LDA gives a silicon-on-nitrogen substitution (site 3 of 6) in In2Al2N3Sb [Pm] (1 of 12 replaced) a density of states within about 0.4 eV of the Fermi level of 0.136 states/eV per atom.
r2SCAN gives Ta9Re2Si16 [P1] (widely separated impurity pair) a density of states within about 0.4 eV of the Fermi level of 0.362 states/eV per atom and an interaction energy of the pair (negative for attraction) of -0.300 eV.
HISS predicts that a neutral indium antisite on the titanium site in TiIn3 [I4/mmm] (cell size N_atoms = 36) has a density of states within about 0.4 eV of the Fermi level of 0.336 states/eV per atom.
vdW-DF3-opt2 predicts that a neutral aluminum antisite on the lanthanum site in LaTiAlGe2 [I-4m2] (cell size N_atoms = 25) has a density of states within about 0.4 eV of the Fermi level of 0.691 states/eV per atom.
LDA gives Pd substituting for Ir (site 3 of 4) in Hf2ZrIr9 [P4/mmm] (11.1% Pd) a density of states within about 0.4 eV of the Fermi level of 0.717 states/eV per atom.
HSE06 predicts that a neutral scandium vacancy defect (site 2 of 6) in MgSc3N [P1] (cell size N_atoms = 30) has a density of states within about 0.4 eV of the Fermi level of 0.644 states/eV per atom.
HSE06 gives a hafnium-on-scandium substitution (next to 8 Sc and 4 Y) in Y2Sc3 [I4/mmm] (1 of 15 replaced) a density of states within about 0.4 eV of the Fermi level of 1.315 states/eV per atom.
r2SCAN predicts that a copper-on-molybdenum substitution in AlB2-type molybdenum diboride (12.5% Cu substitution) has a density of states within about 0.4 eV of the Fermi level of 0.429 states/eV per atom.
HISS predicts that SrMg4AgZn2 [R-3m] has a density of states within about 0.4 eV of the Fermi level of 0.338 states/eV per atom.
HSE06 predicts that a neutral interstitial hydrogen atom in Cu3Al [P63/mmc] (cell size N_atoms = 24) has a density of states within about 0.4 eV of the Fermi level of 0.225 states/eV per atom.
HSE06 gives Ti6Pb2O [P-3m1] a density of states within about 0.4 eV of the Fermi level of 0.619 states/eV per atom.
PBEsol gives Ca2PtNiN [P4/mmm] a density of states within about 0.4 eV of the Fermi level of 0.388 states/eV per atom.
BEEF-vdW predicts that BaTaRuAs2 [I-4m2] has a density of states within about 0.4 eV of the Fermi level of 0.545 states/eV per atom.
rVV10 gives a germanium-on-titanium substitution in 1T-titanium ditelluride (25% Ge substitution) a density of states within about 0.4 eV of the Fermi level of 0.574 states/eV per atom.
r2SCAN+SOC predicts that a mercury-on-indium substitution in Ca2Pt3InAl4 [P-4m2] (1 of 4 replaced) has a density of states within about 0.4 eV of the Fermi level of 0.448 states/eV per atom.
HISS gives Mo3Se3I [R-3] a density of states within about 0.4 eV of the Fermi level of 0.396 states/eV per atom.
r2SCAN gives a neutral Ta-on-Sn antisite in Ta6CoSn2 [P31m] (27-atom cell) a density of states within about 0.4 eV of the Fermi level of 0.649 states/eV per atom.
r2SCAN gives a neutral chromium vacancy defect in Nb2CrMn [P4/mmm] (cell size N_atoms = 32) a density of states within about 0.4 eV of the Fermi level of 0.759 states/eV per atom.
PBEsol predicts that YSc3Cu4 [P4/mmm] has a density of states within about 0.4 eV of the Fermi level of 0.815 states/eV per atom.
r2SCAN predicts that a neutral ruthenium antisite on the zirconium site in Zr4Ru [I4/m] (cell size N_atoms = 25) has a density of states within about 0.4 eV of the Fermi level of 0.941 states/eV per atom.
SOGGA gives a gallium-on-molybdenum substitution in TaMoSi2C4 [P3m1] (1 of 4 replaced) a density of states within about 0.4 eV of the Fermi level of 0.350 states/eV per atom.
r2SCAN+SOC gives Sb substituting for Sn in NbNiSn [P63/mmc] (1 in 12) a density of states within about 0.4 eV of the Fermi level of 0.791 states/eV per atom.
vdW-DF2 gives a gallium-on-aluminum substitution (site 3 of 3) in RuNi4Al5 [P4/mmm] (1 of 20 replaced) a density of states within about 0.4 eV of the Fermi level of 0.480 states/eV per atom.
r2SCAN predicts that a neutral ruthenium antisite on the aluminum site (site 1 of 3) in Ru4FeAl5 [P4/mmm] (cell size N_atoms = 40) has a density of states within about 0.4 eV of the Fermi level of 0.549 states/eV per atom, a spin polarisation near the Fermi level of -17.60 %, a net spin moment of the cell of 12.25 μB and a largest spin moment on one atom of 2.398 μB.